Within r²SCAN+rVV10//rev-vdW-DF2, the reaction Ru(dmbd)(CO)3* → Ru(CO)3* + dmbd* on Al-terminated RuAl(100) precovered with 1.2 dmbd per nm² (1.61 nm² cell, dmbd: 2,3-dimethylbutadiene) (remark: the same calculation in rev-vdW-DF2 missed its lab check on clean surfaces' barriers) is found to have an activation barrier from the adsorbed reactant of 0.75 eV.